crystal, space group, case, method, remark, result
low-density amorphous structure of InGaZnO₄ at 5.53 grams per cubic centimetre, -, "O atom (bonded to 2 In and 1 Zn; 3.56 Å from the defect) at interstitial H (charge -1; as a hydroxyl; nearest metals Ga at 2.4 Å, Ga at 2.5 Å, Zn at 2.5 Å, Zn at 2.7 Å and In at 2.9 Å)", HSE06 on r²SCAN geometries, "such values missed their lab check; a learned potential made the glass; metals trap two of the electrons, and in HSE06 such forms are almost never as stable as charge +1; includes a lasting rearrangement of the glass", electric quadrupole coupling constant C_Q of the O-17 nucleus 4.96 MHz
amorphous SiO₂ film surface with an areal OH density of 4.1/nm², -, "butylamine adsorbed, 1.45 nm² periodic slab, gas held at 10 Pa", transition-state theory on HSE06-D3(BJ)//r²SCAN+rVV10, not checked against measurements; one patch of a glass that a learned potential made; the slab has a lower form, "log10(equilibrium coverage) of the molecularly adsorbed species at 250 °C, as a fraction of sites and with reactions neglected -1.4"
monoclinic hafnium oxide, P2₁/c, "chromium-on-hafnium substitution, charge -1, spin 3/2, about C1 symmetry, nucleus: Hf with 7 O at 2.04 to 2.24 Å, 3.09 Å from the atom with the most spin", HSE06, hardly checked against measurements for such a metal; the isotropic part lacks core polarization, ¹⁷⁷Hf Fermi contact hyperfine interaction 6.33 MHz; axial part (A∥ − A_iso)/2 of the ¹⁷⁷Hf hyperfine tensor 0.26 MHz